Formula, System, Functional, Remark, "Infrared intensity per cell, sum of the two in-plane polarizations [km/mol]"
α-quartz SiO2(0001) surface with 9.7 geminal silanols/nm², "band of the Si-O stretch of OH bonded to Si (mixed with the bend of OH bonded to Si; motion of the slab's own bonds; the lower in wavenumber of 2 such; one mode per cell) at the reacting site after the step O-H* + HfCl4 → O-HfCl3* + HCl, 1.4 nm² supercell", DFT (PBEsol), "not checked against measurements; the product may have lower forms; less sure, as it couples to atoms that were held; rough, from few k-points", 48